## o-HfO<sub>2</sub> (Pca2<sub>1</sub>, #29), C atom occupying an O lattice site, charge +3, spin 1/2, on the O site with 4 Hf at a mean 2.18 Å, about C1 symmetry, nucleus: Hf with 7 O at 2.02 to 2.28 Å, 3.21 Å from the atom with the most spin
HSE06 results
remark: the electron may be partly the host's own; the isotropic part lacks core polarization
¹⁷⁷Hf HFC principal value A<sub>ii</sub> (lowest in magnitude): 27.9 MHz
¹⁷⁷Hf A-tensor eigenvalue of intermediate magnitude: 28.4 MHz
principal component of A(¹⁷⁷Hf) with the largest absolute value: 33.8 MHz